Computed values

DFT-PBEsol run on ordered Sn0.375Si0.25Ge0.375 (space group Cm, monoclinic) (remark: doubtful: it includes the strain energy of another functional's geometry) finished: mixing energy relative to Sn3Ge5 and Sn3Si5 in the Cm structure = 0.129 meV atom⁻¹